Computed values

Calculations on V3Sb2Se3 (space group P-62m) (on the lattice of V3As2Se3) with LDA yield a N(E) within ~0.2 eV of E_F of 0.812 states/eV per atom, a degree of spin polarisation around E_F of 39.02 % and a maximum spin magnetic moment on a single atom of 1.153 μ_B. Calculations on PtPdSi (space group F-43m) (+3% biaxial strain in the (001) plane) with BLYP yield a N(E) within ~0.2 eV of E_F of 0.412 states/eV per atom, a mean Fermi speed of 7.680 10⁵ m/s and a direction-averaged in-plane stress σ_ip (positive for tension) of 4.704 GPa. With PBE, we obtain for Ta (space group Im-3m) a N(E) within ~0.2 eV of E_F of 1.348 states/eV per atom and a mean Fermi speed of 5.880 10⁵ m/s. With PBEsol, we obtain for Ba3Al2Si2 (space group Immm) (-1% biaxial strain in the (001) plane) a N(E) within ~0.2 eV of E_F of 0.540 states/eV per atom, an E_strained − E_unstrained of 1.613 meV per atom and a direction-averaged in-plane stress σ_ip (positive for tension) of -0.781 GPa.